DFT results

We ran HSE06 on r2SCAN geometries on a Zn atom (bonded to 4 O; 2.43 Å from the defect) at interstitial H (charge -1; as a hydroxyl; nearest metals Zn at 2.4 Å, Zn at 2.5 Å, Zn at 2.5 Å, Zn at 2.8 Å and Zn at 3.1 Å) in amorphous Ga-Zn mixed oxide with a molar Ga-to-Zn ratio of 1:5 (remark: such values missed their lab check; a learned potential made the glass; it may ionize in a larger cell; metals trap two of the electrons, and in HSE06 such forms are almost never as stable as charge +1) and found that its C_Q(⁶⁷Zn) is -13.3 MHz.
We ran r2SCAN on a Zn atom (bonded to 4 O; 2.65 Å from the defect) at interstitial H (charge -1; as a hydroxyl; nearest metals Zn at 2.2 Å, Zn at 2.4 Å, Zn at 2.5 Å, Zn at 2.5 Å and Zn at 2.6 Å) in amorphous In-Zn mixed oxide with a molar In-to-Zn ratio of 1:2 (remark: such values missed their lab check; a learned potential made the glass; it may ionize in a larger cell; metals trap two of the electrons, and in HSE06 such forms are almost never as stable as charge +1; includes a lasting rearrangement of the glass) and found that its C_Q(⁶⁷Zn) is -14.3 MHz and its ηQ is 0.77.
When a Zn atom (bonded to 4 O; 2.41 Å from the defect) at an O vacancy (charge +2; the missing O was bonded to 2 In and 2 Zn; nearest metals Zn at 2.3 Å, Zn at 2.4 Å, In at 2.5 Å, In at 2.6 Å and Zn at 2.9 Å) in amorphous In-Zn mixed oxide with a molar In-to-Zn ratio of 1:3 is calculated with r2SCAN (remark: such values missed their lab check; a learned potential made the glass), the C_Q(⁶⁷Zn) is 36.6 MHz and the ηQ is 0.65.
When a Zn atom (bonded to 4 O; 3.75 Å from the defect) at an O vacancy holding one H (charge -1; as H on metal; the missing O was bonded to 1 Ga and 3 Zn; nearest metals Zn at 1.7 Å, Ga at 1.7 Å, Zn at 1.8 Å, Zn at 2.1 Å and Zn at 3.7 Å) in amorphous Ga-Zn mixed oxide with a molar Ga-to-Zn ratio of 1:1 is calculated with LAK on r2SCAN geometries (remark: such values missed their lab check; a learned potential made the glass; it may ionize in a larger cell; metals trap two of the electrons), the C_Q(⁶⁷Zn) is 33.6 MHz.